Computed values

| Compound | Space group | System | Method | Remark | Initial-state Ga 2p BE shift vs. the perfect crystal (avg. of 3 atoms, 2.5 Å from defect center) [eV] |
|---|---|---|---|---|---|
| wurtzite GaN | P63mc, no. 186 | In-O pair (In_Ga–O_N), q = +1 | DFT-r2SCAN | such values missed their lab check, which had only other elements | 0.81 |